compound & symmetry & method & result \\
\hline
Ag9AlS6 & P1 & DFT (r2SCAN) & electron effective mass along a direction 6° from the reciprocal axis c* 0.13 m₀; effective mass of electrons at an angle of 26° to the normal of the (100) plane 0.16 m₀; electron effective mass at 2° from the b axis 0.18 m₀ \\
GdAcO3 & Pnma & DFT (r2SCAN) & electron effective mass along the b axis 0.35 m₀; c-axis electron effective mass 0.39 m₀; electron effective mass along the a axis 0.39 m₀ \\
K5Y2Si4O13F & P21/m & DFT (r2SCAN) & effective mass of electrons at an angle of 14° to the normal of the (100) plane 0.52 m₀; electron effective mass along the b axis 0.55 m₀; me* at 14° from c 0.59 m₀ \\
Zn2Co3O8 & P63mc & r2SCAN+U & me* (∥ ab) 7.4 m₀ \\
CaAgVO4 & P21/m & DFT (r2SCAN) & electron effective mass along the b axis 3.4 m₀; electron effective mass along a direction 11° from the reciprocal axis c* 6.7 m₀; effective mass of electrons at an angle of 11° to the crystallographic a axis 13 m₀ \\
Na2Mg2NiH6 & Pnma & DFT (r2SCAN) & electron effective mass along the a axis 0.41 m₀; electron effective mass along the b axis 0.62 m₀; c-axis electron effective mass 1.2 m₀ \\
CaAu2O4 & I41/a & DFT (r2SCAN) & me* (∥ ab) 1.9 m₀; c-axis electron effective mass 6.5 m₀ \\
La3AmZr4O14 & R-3m & DFT (r2SCAN) & me* (∥ ab) 15 m₀ \\